{"compound": "ordered Mg0.5Cd0.5HfN2 (1 2 1) surface", "space_group": "P2/c", "method": "r2SCAN", "surface energy per unit area [J/m2]": 1.17}
{"compound": "LiAgRe2O8 (1 0 0) surface", "space_group": "I-4", "method": "r2SCAN", "remark": "perhaps lowered by a distortion", "surface energy per unit area [J/m2]": 0.24}
{"compound": "Ti3ON (11-26) surface", "space_group": "R3c", "method": "r2SCAN+rVV10", "surface energy per unit area [J/m2]": 2.48}
{"compound": "Ni3Al2Si3", "space_group": "R3m", "system": "(10-11) surface, no spin", "method": "r2SCAN", "surface energy per unit area [J/m2]": 1.58}